Computed values

formula; theory; remark; E_segr vs the same defect in bulk NiSi (<0 = bound) [eV]
diffusion of the pair of substitutional B and a vacancy on Si sites along the (011) twin boundary in MnP-type NiSi; PBEsol; not checked against measurements; -0.49